Compound, Space group, Case, Method, Result
monoclinic MgZn4O5, Cm, +1% biaxial strain in the (100) plane, r²SCAN, longest distance from Mg to its first shell of neighbours 1.973 Å; strain normal to the (100) plane -1.110 %
orthorhombic MgSeO4, Cmcm, -, PBE, longest distance from Mg to its first shell of neighbours 2.182 Å
Mg3SnSe2Te2, Pmmm, -, r²SCAN, longest distance from Mg to its first shell of neighbours 2.996 Å
orthorhombic BaCaMg2Zn2, Amm2, +1% biaxial strain in the (100) plane, PBE, longest distance from Mg to its first shell of neighbours 3.653 Å; strain normal to the (100) plane -0.721 %